DFT results

| crystal | symmetry | method | elastic stiffness C11 [GPa] | elastic stiffness C12 [GPa] | elastic stiffness C13 [GPa] | elastic stiffness C33 [GPa] | elastic stiffness C44 [GPa] |
|---|---|---|---|---|---|---|---|
| hexagonal Ca1 Pd6 Si4 | P-6m2, #187 | DFT (r2SCAN) | 230 | 122 | 137 | 200 | 65.1 |